DFT results

IrAl2 in Fm-3m | DFT-PBEsol | calculated electronic band gap: 0.00 eV
Zn2VO4 in Fd-3m | DFT-r2SCAN | calculated electronic band gap: 0.00 eV
FrRbK2OBr2 in I4mm | DFT (LDA) | calculated electronic band gap: 0.92 eV
potassium niobium oxide K3NbO4 in No. 44, same cell size and shape as Tl3NbO4 | r2SCAN0 | calculated electronic band gap: 5.32 eV
Y2C3N6 in No. 12, ε_biax = -3% in the (001) plane | HISS | calculated electronic band gap: 3.99 eV
BaZn2MgSi2O8 in P-3 | DFT (LDA) | calculated electronic band gap: 3.96 eV
half-Heusler TiPtGe in F-43m, +2% uniaxial strain along [001] | DFT (LDA) | calculated electronic band gap: 0.82 eV
intermetallic PtAgCu in No. 107, same cell size and shape as AuAgCu | DFT-PBEsol | calculated electronic band gap: 0.00 eV
intermetallic Mo3In in No. 123 | vdW-DF3-opt1 | calculated electronic band gap: 0.00 eV
SnTeS4 in C2/m | HSE06+D3 | calculated electronic band gap: 1.33 eV
nickel tungsten oxide NiWO4 in No. 13, ε_biax = -2% in the (001) plane | PBEsol+SOC (remark: not the ground state) | calculated electronic band gap: 0.38 eV [lab value: unstrained NiWO4 (wolframite, P2/c): band gap 2.97 eV]
Al4NPAs2 in No. 38 | DFT-HSE06 | calculated electronic band gap: 0.00 eV
magnesium copper tin telluride MgCu2SnTe4 in No. 111 | DFT-HSE06 | calculated electronic band gap: 0.00 eV
Cd2Zn2Se3Te in Pm, +6.75% shear strain between [001] and [010] | DFT-HSE06 | calculated electronic band gap: 1.55 eV
LaSbS2F2 in No. 31 | HSE06+D3(BJ) | calculated electronic band gap: 2.65 eV
In3Al2N4Sb in No. 160 | r2SCAN+SOC | calculated electronic band gap: 0.00 eV